Q: What does r2SCAN on HSE06 geometries give for the Hf_Al-Hf_Al complex in wurtzite AlN (space group P6_3mc) (charge 0, spin 1, about Cs symmetry, nucleus: Al with 4 N at 1.88 to 1.91 Å, 3.04 Å from the atom with the most spin) (remark: the ground state is unsure)?
A: The aluminum-27 nuclear quadrupole coupling eQV_zz/h is 2.95 MHz and the Voronoi spin population of the atom is 0.082 electrons.